Computed values

TiNb5Ir2 [#115] by DFT-LDA (remark: doubtful: it includes the strain energy of another functional's geometry) => formation energy -0.46 eV/atom